Calculated properties

PBEsol predicts that Si: the Si(001) surface with 3 Al and 1 O added, structure e4788a has a ΔE vs. initial structure of -0.33 eV.
PBEsol gives SiC: 4H-SiC with 4 C added and 1 Si removed, in charge state −2, structure 3da241 a ΔE vs. initial structure of 0.32 eV.
PBEsol gives HfO2: monoclinic HfO2 with 1 Cu, 1 F and 1 H added, and 1 O removed, in charge state +1, structure 0a8687 a ΔE vs. initial structure of -1.29 eV.
PBEsol gives C: diamond with 1 C and 3 H added, in charge state +1, structure 53ca7d a ΔE vs. initial structure of -1.38 eV.